Q: What does r2SCAN with HSE06 band edges give for an Al atom occupying a Ga lattice site in Rh2O3(II)-type Ga$_{2}$O$_{3}$?
A: The donor level (0/+1) above E$_{v}$ is 1.01 eV and the donor level (0/+1) below E$_{c}$ is 3.29 eV.

Q: What does r2SCAN with HSE06 band edges give for a Sc interstitial in Sc$_{2}$YN$_{3}$ [No. 164] (Δμ at the growth limit of lowest defect ΔH$_{f}$) (remark: further charges may be stable)?
A: The energy of defect formation with the Fermi level at the gap centre is 3.52 eV.

Q: What does HSE06 give for a Nb atom occupying a Mo lattice site in Mo$_{4}$Na$_{3}$K$_{5}$O$_{16}$ [No. 1] (1a position with (x, y, z) = (0.01, 1.01, 0.72)) (remark: further charges may be stable)?
A: The transition level (−1/+1) above E$_{v}$ is 2.24 eV and the transition level (−1/+1) below E$_{c}$ is 3.64 eV.

Q: What does r2SCAN give for the (100) surface of NaNdO2 [I41/amd] (ending in NaNdO2 over NaNdO2, from the bulk band edges) (remark: 4f levels left out)?
A: The VBM depth below vacuum is 4.52 eV.

Q: What does HSE06 give for a S atom occupying a P lattice site in IrPTe [No. 61]?
A: The donor level (0/+1) above E$_{v}$ is 1.25 eV, the donor level (0/+1) below E$_{c}$ is 0.28 eV, the acceptor level (−1/0) above E$_{v}$ is 1.53 eV and the acceptor level (−1/0) below E$_{c}$ is 0.00 eV.

Task: estimate the r2SCAN+rVV10 result for Hg2NpO4 [P-1].
Answer: magnitude of the spin contribution to the neptunium magnetic moment in the presence of SOC 0.90 μB

Task: estimate the HSE06 result for Cl on O's site next to Si on Al's site in alpha-Al2O3 [R-3c].
Answer: binding energy for (Cl$_{\mathrm{O}}$–Si$_{\mathrm{Al}}$) (q = +2) formed from Cl$_{\mathrm{O}}$ (q = +1) + Si$_{\mathrm{Al}}$ (q = +1) (positive = bound) -0.44 eV and binding energy for (Cl$_{\mathrm{O}}$–Si$_{\mathrm{Al}}$) (q = 0) formed from Cl$_{\mathrm{O}}$ (q = +1) + Si$_{\mathrm{Al}}$ (q = -1) (positive = bound) 1.48 eV

Q: What does HSE06 give for a C atom occupying an O lattice site in WY$_{2}$O$_{6}$ [No. 19] (4a position with (x, y, z) = (0.18, 0.64, 0.82)) (remark: further charges may be stable)?
A: The transition level (−2/0) above E$_{v}$ is 3.41 eV and the transition level (−2/0) below E$_{c}$ is 1.58 eV.